- supported Cu_5 cluster on bare GaAs(110), energetically preferred 3D or upright adsorption geometry: r2SCAN+rVV10 (remark: may include a change of the surface itself; an atom lies within the surface) shortest Cu-Cu internuclear distance in the cluster 2.42 Å, min. distance to a surface gallium atom 2.37 Å, net Bader charge of the cluster 0.61 e, Σm_Hirshfeld over the cluster atoms (spin only) 0.0 Bohr magnetons, cluster–substrate binding energy excluding the relaxation of the detached cluster (positive = bound) 10.13 eV
- 3-atom Cu cluster on TiN(111) capped by 1 ML O occupying the N sites of the following layer, energetically best arrangement flat on the substrate: r2SCAN+rVV10 (remark: an idealized termination) shortest Cu-Cu internuclear distance in the cluster 2.31 Å, min. distance to a surface oxygen atom 1.92 Å, net Bader charge of the cluster 0.98 e, Σm_Hirshfeld over the cluster atoms (spin only) 0.0 Bohr magnetons, cluster–substrate binding energy excluding the relaxation of the detached cluster (positive = bound) 3.42 eV
- Cu_n cluster (n = 6) on silylated α-cristobalite SiO$_{2}$(101) (OSiMe3 coverage 2.4 nm⁻², OH coverage 2.4 nm⁻²), energetically preferred 3D or upright adsorption geometry: r2SCAN+rVV10 (remark: may include a change of the surface itself; an atom lies within the surface) shortest Cu-Cu internuclear distance in the cluster 2.27 Å, min. distance to a surface hydrogen atom 1.87 Å, net Bader charge of the cluster 0.14 e, Σm_Hirshfeld over the cluster atoms (spin only) 0.0 Bohr magnetons, cluster–substrate binding energy excluding the relaxation of the detached cluster (positive = bound) 2.22 eV
- a 5-atom Cu cluster on Ag(111), lowest heaped or upright form: r2SCAN+rVV10 shortest Cu-Cu internuclear distance in the cluster 2.30 Å, min. distance to a surface silver atom 2.55 Å, net Bader charge of the cluster 0.16 e, Σm_Hirshfeld over the cluster atoms (spin only) 0.0 Bohr magnetons, cluster–substrate binding energy excluding the relaxation of the detached cluster (positive = bound) 6.82 eV